Calculated properties

Crystal, Symmetry, System, Theory, Lattice constant a [Å], Length of lattice vector c [Å], Mean distance between the dopant and its 3 nearest neighbours [Å], Volume change per atom [%]
TiHf3Se5Te3, "P3m1, No. 156", "Cl_Se defect (site 5 of 5), 5% Cl doping", r2SCAN+D3(BJ), 3.761, 25.68, 2.684, -0.475